First-principles data

When AuGaGeSe4 in C2 is calculated with PBEsol, the average electron effective mass is 0.08 m0.
When Pb3Sn3SSe5 in P3m1 is calculated with HISS, the theoretical max. energy gap near EF is 0.484 eV and the theoretical energy of the lowest unoccupied state relative to the highest occupied state is 0.484 eV.
When MnCo4Ge6 in I-42m is calculated with HISS, the theoretical VBM–CBM gap is 0.00 eV.
We ran PBEsol on P_{Si} in Zr2TaSiC4 in P3m1 (1 in 4) and found that its density of states within about 0.4 eV of the Fermi energy is 0.360 states/eV per atom.